WSSe, two-dimensional crystal by GFN1-xTB (tight binding) → average in-plane Young's modulus of the sheet 112.1 N/m